Calculated properties

Ti5Sb3 [I4/mcm], (101) surface, 12.0 Å film by DFT-LDA (remark: doubtful: it includes the strain energy of another functional's geometry) => specific surface energy 1.23 J/m2